Calculated properties

Formula & System & Functional & Remark & Bader charge on Pd in the ground state [e] & Bader charge on core-ionised Pd, counting the hole's positive charge [e] \\
\hline
clean Pd(111) & surface Pd atom (bonded to 9 Pd, and to W of the adsorbate; 0.1 Å below the adsorbate-free surface's top heavy atom; one of 2 alike) beside the adsorbed product of the step WCl5 → WCl4* + Cl*, coverage = 0.95/nm2 & r²SCAN on r²SCAN+rVV10 geometries & the product may have lower forms & -0.06 & 0.11 \\